BeSnAsP (Cc) by G0W0 with spin-orbit coupling => calculated E_gap 1.5 eV